DFT results

[PBEsol+DMFT] PdNiF6 (#148): highest long-lived on-site d-electron moment in the paramagnetic (PM) phase = 1.907 Bohr magnetons, maximum equal-time d-shell moment = 1.934 Bohr magnetons
[r2SCAN+rVV10] Ti4MnRh3 (P4/mmm), (110) surface, 6.3 Å film: surface energy per unit area = 2.54 J/m²
[PBEsol+DMFT] HfFeGa5 (#123): highest long-lived on-site d-electron moment in the paramagnetic (PM) phase = 0.230 Bohr magnetons, maximum equal-time d-shell moment = 1.698 Bohr magnetons, QP mass enhancement = 1.215
[OFR2] Sr3InAlSi2 (#44): mean density of states in a window of roughly ±0.2 eV centred on EF = 0.287 states/eV per atom
[HSE06] ScFe4As2 (P42/mnm), (100) surface, 10.4 Å film: mean density of states in a window of roughly ±0.2 eV centred on EF = 0.284 states/eV per atom, spin polarization P close to the Fermi level = -36.76 %, maximum site-projected spin moment = 3.009 Bohr magnetons
[SevenNet-l3i5 (machine-learned potential)] LiCrSe2 (R-3m): bulk elastic modulus = 46 GPa
[PBEsol] CaNbO3 (#166): mean density of states in a window of roughly ±0.4 eV centred on EF = 0.234 states/eV per atom
[r2SCAN] Mg7In (C2/m), Ag substituting for In, 1 in 4: mean density of states in a window of roughly ±0.4 eV centred on EF = 0.379 states/eV per atom
[r2SCAN] (110) LaTa2Fe3 surface (#123), film thickness 8.6 Å (remark: doubtful: the cells may be in different spin or electronic states, so their differences needn't come from the stated change): average nearest-neighbor distance = 2.626 angstrom, min. internuclear distance = 2.485 angstrom
[MS0] Mg2AuAg (#225), point defect Cd_Mg, 1-in-16 replacement (remark: doubtful: it includes the strain energy of another functional's geometry): substitution energy E_sub = 0.70 eV
[r2SCAN+rVV10] Co3Al4 (R-3m), (10-11) surface, 3.4 Å film: total magnetic moment per atom = 0.39 μB per atom
[PBEsol] (001) La3FeC3 surface (#63), film thickness 13.6 Å: average nearest-neighbor distance = 2.104 angstrom, slab thickness between the outermost nuclei = 10.93 angstrom, min. internuclear distance = 1.758 angstrom
[PBEsol] (0001) Ba3RhC3N3 surface (#176), film thickness 5.7 Å: surface energy per unit area = 0.52 J/m²
[r2SCAN] BaRu2BP (I4mm), (100) surface, 8.0 Å film: mean density of states in a window of roughly ±0.2 eV centred on EF = 0.454 states/eV per atom
[vdW-DF3-opt2] CaPd2Sn, (100) film, about 8 Å thick (on the ordered crystal's own axes): work function φ = 3.60 eV
[r2SCAN] Zr2Ta2AlC3 (P3m1): mean density of states in a window of roughly ±0.4 eV centred on EF = 0.309 states/eV per atom